Crystal  Symmetry  System  Method  Remark  Result  measured
Tl2LiTiCl6  P-3m1  on the lattice of K2LiTiCl6  PBEsol+DMFT  -  max. long-lived d moment (PM state) 0.998 Bohr magnetons; maximum instantaneous local moment of a d shell 1.401 Bohr magnetons  -
ScFeSi  Pnma  -  hybrid DFT (HSE06)  -  ΔE_f -0.27 eV per atom  -
TaWRhNi5  Amm2  -  r²SCAN+rVV10  -  ΔE_f -0.22 eV per atom  -
Ba6TiO8  Fm-3m  -  DFT (r2SCAN)  -  B_0 83 GPa  -
tetragonal CaTiO3  -  -1.5% uniaxial strain along [001]  hybrid DFT (HSE06)  -  mean transverse normal strain 0.469 %  -
B2 RhAl  Pm-3m  +2% biaxial strain in the (110) plane  TPSS  -  electronic DOS in a window of about ±0.2 eV centered on the Fermi energy 0.332 states/eV per atom; ⟨v_F⟩ 5.024 10⁵ m/s; energy difference ΔE with respect to the unstrained lattice 11.74 meV per atom; mean in-plane normal stress in the tension-positive convention 6.733 GPa  -
AgCd2AlSe4  I-42m  -  DFT (PBEsol)  without LO-TO splitting  highest phonon wavenumber at q = 0 (without LO–TO splitting) 342 cm^-1  -
Co4PdRu3  P-6m2  -  DFT (PBEsol)  not the ground state  magnetic moment per atom 0.74 Bohr magnetons per atom  -
β-Co  -  -3% uniaxial strain along [001]  PBEsol+SOC  -  magnetic moment per atom 1.62 Bohr magnetons per atom  unstrained Co (close-packed cubic, Fm-3m): saturation moment per atom = 1.7 μB
SrPbMo2O8  I-4  -  LDA (VWN)  -  computed band-gap energy 3.20 eV  -
Mg4CuPdGe2  P-6m2  +1% uniaxial strain along [1-100]  BEEF-vdW  -  electronic DOS in a window of about ±0.2 eV centered on the Fermi energy 0.372 states/eV per atom; energy difference ΔE with respect to the unstrained lattice 0.233 meV per atom; σ (uniaxial, tension positive) 0.481 GPa  -
LuAgS2  I4_1md  -  SCAN  -  electron band mass 0.27 mₑ  -
Ta2C  Pnma  -  DFT (PBEsol)  -  ρ_calc 15.21 g/cm³; average nearest-neighbor distance ⟨d_NN⟩ 2.165 angstrom; a 10.85 angstrom; unit cell dimension b 3.059 angstrom; cell length c 4.921 angstrom; average Ta-site bond length (3 nearest neighbors) 2.177 angstrom  Ta2C (P-3m1): density = 15.1 g/cm³ (298 K)
Cu6GaSb  Pmm2  +6.75% shear strain between [001] and [100]  WC  -  electronic DOS in a window of about ±0.2 eV centered on the Fermi energy 0.272 states/eV per atom  -
ZnPbO3  R32  -  AM05  doubtful: it includes the strain energy of another functional's geometry  ΔE_f -1.00 eV per atom  -
U2CoPtGe  Pmc2_1  -  DFT (PBEsol)  -  magnetic moment per atom 0.19 Bohr magnetons per atom  -
V2CoIrSi2  P-4m2  -  RPA@r²SCAN  -  ΔE_f -0.49 eV per atom  -
Sc3Zn4Si4  Immm  -  PET-OMat-S (machine-learned potential)  -  min. optical phonon freq. at Γ (imag. as negative) 41.56 cm^-1  -
CoV  Pm-3m  -0.5% uniaxial strain along [110]  OFR2  -  magnetic moment per atom 0.97 Bohr magnetons per atom  -
Al4Bi2SeS  I-4m2  -  rev-vdW-DF2  doubtful: it includes the strain energy of another functional's geometry  ΔE_f -0.21 eV per atom  -
HfRuGe  P-62m  -  DFT (r2SCAN)  -  electronic DOS in a window of about ±0.2 eV centered on the Fermi energy 0.374 states/eV per atom  -
BiSeI  P2_1/m  -  rev-vdW-DF2  -  electron band mass 0.21 mₑ  -
Hf3NbO8  Cmmm  -2% uniaxial strain along [001]  DFT (r2SCAN)  -  a 7.229 angstrom; unit cell dimension b 10.10 angstrom; cell length c 3.492 angstrom; ρ_calc 9.857 g/cm³; average nearest-neighbor distance ⟨d_NN⟩ 2.162 angstrom; smallest first-neighbour distance of niobium 2.153 angstrom  -
Hf3Zr3PdSb2  P-62m  +4.5% biaxial strain in the (0001) plane  hybrid DFT (HSE06)  -  computed band-gap energy 0.00 eV  -